{"compound": "chlorine-passivated Ge(100)-2×1 surface with one chlorine atom on each dimer atom", "system": "etch step (*Ge)2(*GeCl)GeCl + Br2(g) → (*Ge)2GeBrCl + *GeBrCl (Br2 breaking the Ge-Ge dimer bond), cell area 1.28 nm²", "method": "r²SCAN+rVV10", "length of the new Ge-Br bond in the product (shorter of two) [Å]": 2.35, "length of the new Ge-Br bond in the product (longer of two) [Å]": 2.36}